Compound, Symmetry, System, Functional, Remark, Result
HfZr7C4N, R3m, -, LAK, doubtful: it includes the strain energy of another functional's geometry, heat of formation -1.0 eV/atom
Rb2MgCdF6, Fm-3m, -1% biaxial strain in the (001) plane, DFT-PBEsol, doubtful: two programs disagree under PBEsol, m_h* (harmonic average over directions) 6.075 m_e